Computed values

Calculations on cubic ordered Zn₀.₂₅Cd₀.₇₅O (Pm3̄m) with PBEsol (remark: doubtful: the cell and its end members may not have kept one structure) yield a ΔH_mix relative to CdO (Fm3̄m) and ZnO (Fm3̄m) of 70.32 meV per atom.